Computed values

Compound, System, Theory, Remark, Adsorption energy penalty vs. the clean surface (positive = weaker binding) [eV]
HCOOH coadsorbed with EtCp on Ru(0001) (EtCp preadsorbed at 1.3 nm⁻²), 1.59 nm² surface supercell, rev-vdW-DF2, this method missed its lab check on clean surfaces; the clean surface's cell may differ in width, 0.09
chemisorbed H atom on cyclopentadienyl-modified Mo(110) (2.3 ligands/nm²), 1.75 nm² surface supercell, rev-vdW-DF2, this method missed its lab check on clean surfaces; the clean surface's cell may differ in width, 0.01